Calculated properties

formula; method; remark; electronic contribution to the reaction energy [eV]; ΔrG at 200 °C, pi = 1 bar for every gas [eV]; ΔrG at 300 °C, pi = 1 bar for every gas [eV]; ΔrG at 400 °C, pi = 1 bar for every gas [eV]
reaction Ru(EtCp)2(g) + 37/3 O3(g) → Ru(s) + 14 CO2(g) + 9 H2O(g); optB88-vdW//rev-vdW-DF2; this method missed its lab check, putting depositions too far uphill; -92.97; -98.96; -100.32; -101.65